First-principles data

r2SCAN run on La2CuS4 in P21/m finished: density of electronic states at ε_F = 0.088 per eV per atom